PBEsol gives rhombohedral InNi2PtSc4 in #166 a ΔEf of -0.64 eV/atom.
PBEsol predicts that orthorhombic BiCu2LaO2Se2 in #35 has a ΔEf of -1.37 eV/atom.